Calculated properties

| compound | symmetry | method | DMC correction to the cohesive energy [eV atom⁻¹] |
|---|---|---|---|
| SbC2N2F5 | Cmcm, No. 63 | diffusion Monte Carlo on cohesion (with LDA's fixed nodes, against r²SCAN+rVV10) | -0.03 |
| Te2Br | C2/m | diffusion Monte Carlo on cohesion (with LDA's fixed nodes, against r²SCAN+rVV10) | -0.22 |
| AlSi2C2N | Cmc2_1, No. 36 | diffusion Monte Carlo on cohesion (with LDA's fixed nodes, against r²SCAN) | 0.03 |
| cesium acetylide | P-62m, No. 189 | diffusion Monte Carlo on cohesion (with LDA's fixed nodes, against r²SCAN) | 0.06 |
| tellurium diiodide | P4_2/mnm, No. 136 | diffusion Monte Carlo on cohesion (with LDA's fixed nodes, against r²SCAN+rVV10) | -0.15 |
| Sr2AlSbO6 | Fm-3m | diffusion Monte Carlo on cohesion (with LDA's fixed nodes, against r²SCAN+rVV10) | -0.19 |
| LiB2C5N | Pnma | diffusion Monte Carlo on cohesion (with LDA's fixed nodes, against r²SCAN) | -0.04 |
| Ba2PI | R-3m, No. 166 | diffusion Monte Carlo on cohesion (with LDA's fixed nodes, against r²SCAN) | -0.01 |
| Al3SiBC4 | R3m, No. 160 | diffusion Monte Carlo on cohesion (with LDA's fixed nodes, against r²SCAN) | 0.00 |
| BaSi(PO4)2 | C2/m, No. 12 | diffusion Monte Carlo on cohesion (with LDA's fixed nodes, against r²SCAN) | -0.01 |
| wurtzite beryllium sulfide | - | diffusion Monte Carlo on cohesion (with LDA's fixed nodes, against r²SCAN) | -0.20 |
| BaZr2F10 | C2/c, No. 15 | diffusion Monte Carlo on cohesion (with LDA's fixed nodes, against r²SCAN) | 0.08 |
| Li4SbN3 | Ibca, No. 73 | diffusion Monte Carlo on cohesion (with LDA's fixed nodes, against r²SCAN) | 0.09 |
| Ca2SCl2 | R-3m, No. 166 | diffusion Monte Carlo on cohesion (with LDA's fixed nodes, against r²SCAN+rVV10) | -0.14 |
| ScSBr | Pmmn | diffusion Monte Carlo on cohesion (with LDA's fixed nodes, against r²SCAN+rVV10) | -0.21 |
| calcium telluride | P6_3/mmc, No. 194 | diffusion Monte Carlo on cohesion (with LDA's fixed nodes, against r²SCAN) | -0.01 |